[r2SCAN+rVV10] Sc2CF2 (space group R-3m), at 600 K: κL,a = 13 W m-1 K-1, lattice thermal conductivity κl in the b direction = 13 W m-1 K-1, lattice thermal conductivity along the c axis = 1.7 W m-1 K-1
[r2SCAN meta-GGA] Cd2Ge2AsP3 (space group C2), at 600 K: phonon thermal conductivity (κph) = 4.7 W m-1 K-1, lattice thermal conductivity κ_pure of isotopically pure material = 4.7 W m-1 K-1, lattice thermal conductivity κL for 100 nm grains = 2.2 W m-1 K-1, lattice thermal diffusivity = 2.7 mm²/s, constant-volume heat capacity = 1.75 MJ/(m³ K), heat-capacity-weighted anharmonic phonon linewidth as a percentage of frequency = 2.0